Simulation summary

compound; theory; valence offset (film less substrate) [eV]; conduction offset (film less substrate) [eV]
orthorhombic Sb2Se3(100)/tetragonal LaOF(100); r²SCAN+rVV10 with HSE06 band edges; 2.08; -2.98
cubic InSb(100)/monoclinic HfO2(11-1); r²SCAN+rVV10 with HSE06 band edges; 4.05; -1.53